First-principles data

When ZrNi2Ga2 [P4/nmm, tetragonal] is calculated with r2SCAN, the reflectance (450 nm) is 40 %, the reflectance (550 nm) is 46 %, the reflectance (633 nm) is 52 % and the reflectance (650 nm) is 53 %.